Computed values

PBEsol, quasi-harmonic to first order predicts that the barium samarium copper oxide BaSmCu2O5 (P4/mmm) has a mean linear thermal expansivity at room temperature calculated with the PBEsol functional of 12.6 ×10⁻⁶ K⁻¹, a mean linear CTE (300–1000 K, PBEsol) of 14.2 ×10⁻⁶ K⁻¹, a mode-averaged Grüneisen parameter at room temperature calculated with the PBEsol functional of 1.74 and an αV BT (300 K, PBEsol) of 5.03 MPa/K. PBEsol, quasi-harmonic to first order gives La3VSb5 (P63/mcm) a mean linear thermal expansivity at room temperature calculated with the PBEsol functional of 13.7 ×10⁻⁶ K⁻¹, a mean linear CTE (300–1000 K, PBEsol) of 14.0 ×10⁻⁶ K⁻¹, a mode-averaged Grüneisen parameter at room temperature calculated with the PBEsol functional of 1.70 and an αV BT (300 K, PBEsol) of 2.65 MPa/K.